Calculated properties

Task: estimate the LDA result for wurtzite AlN with Ca on 8.33% of the cation sites and O on 8.33% of the anion sites (stress-free, one quasi-random Al44Ca4N44O4 cell, single domain) (remark: the same calculation in r2SCAN+rVV10 missed its lab check).
Answer: piezoelectric constant d33 8.6 pm/V, piezoelectric constant d31 -3.5 pm/V, piezoelectric constant d15 -3.7 pm/V and piezoelectric constant d33,f of a clamped film (along c) 5.97 pm/V

Task: estimate the B2GP-PLYP-D3(BJ)//ωB97X-D3(BJ) result for the gas-phase dissociation HfF2(NMe2) → HfF(NMe2) + F (remark: not checked against measurements).
Answer: bond dissociation energy at 0 K 6.74 eV

Q: What does LAK on r²SCAN geometries give for an O atom (bonded to 2 Ga and 1 Zn; 3.74 Å from the defect) at interstitial H (charge +1; as a hydroxyl; nearest metals Ga at 2.3 Å, Zn at 2.6 Å, Zn at 2.9 Å, Zn at 3.6 Å and Zn at 3.6 Å) in amorphous InGaZnO4 of low density (5.53 g/cm³) (remark: such values missed their lab check; a learned potential made the glass; includes a lasting rearrangement of the glass)?
A: The quadrupole coupling C_Q of ¹⁷O is 5.47 MHz.

Q: What does DD-PBE0 on HSE06 geometries give for the Zr_i defect in c-silicon (charge +1, spin 3/2, about Td symmetry, nucleus: Si with 4 Si at 2.35 to 2.36 Å, 8.06 Å from the atom with the most spin, mean of 24 alike) (remark: the isotropic part lacks core polarization)?
A: The isotropic ²⁹Si hyperfine coupling a is -2.40 MHz and the axial ²⁹Si hyperfine coupling b (A∥ = a + 2b) is -0.07 MHz.